Simulation summary

PdPtB (P2/m), +2.25% biaxial strain in the (001) plane / r2SCAN / maximum first-shell bond length around boron 2.177 angstrom / εzz (z normal to the (001) plane) -3.260 %